When ordered Ba₀.₅Sr₀.₅ZnO₂ in Amm2 is calculated with DFT-r2SCAN (remark: doubtful: the cell and its end members may not have kept one structure), the BaZnO₂–SrZnO₂ mixing energy (Cmcm endmembers as reference) is 10.13 meV/atom.